Computed values

We ran PET-OMat-S (machine-learned potential) on Ta₃Sn in Pm3̄n, cubic and found that its formation energy is -0.04 eV per atom.
We ran PET-MAD-S 1.6 (machine-learned potential) on Sc₅YN₆ in C2/m, monoclinic and found that its formation energy is -2.15 eV per atom.
We ran PET-OMAD-S (machine-learned potential) on Au₈S in F4̄3m, cubic and found that its formation energy is 0.31 eV per atom.
We ran PBE on Cs₄AgF₅ in C2/m, monoclinic and found that its formation energy is -2.27 eV per atom.
We ran r²SCAN+rVV10 on ZrMoS₄ in P6̄m2, hexagonal (remark: doubtful: it includes the strain energy of another functional's geometry) and found that its formation energy is -1.25 eV per atom.
When Lu2YN3 in Immm is calculated with r2SCAN, the formation energy is -2.04 eV per atom.
When ordered In₀.₅Ga₀.₅As in P3m1, trigonal is calculated with PBE+D3 (remark: doubtful: it includes the strain energy of another functional's geometry), the formation energy is -0.27 eV per atom.
We ran PBE on SnSiGe2 in P3m1 and found that its formation energy is 0.09 eV per atom.